We ran r2SCAN with HSE06 band edges on Se on Ge's site in Ga2GeSe [I-42d] (remark: further charges may be stable) and found that its trap level Et − Ev (+2/+1) is 1.18 eV, its trap depth Ec − Et (+2/+1) is 0.02 eV, its trap level Et − Ev (+1/0) is 1.19 eV and its trap depth Ec − Et (+1/0) is 0.00 eV. We ran r2SCAN with HSE06 band edges on the point defect Hf_{Sc} in orthorhombic CuScHfSe4 [Imma] (remark: further charges may be stable) and found that its trap level Et − Ev (+1/0) is 0.58 eV and its trap depth Ec − Et (+1/0) is 0.01 eV.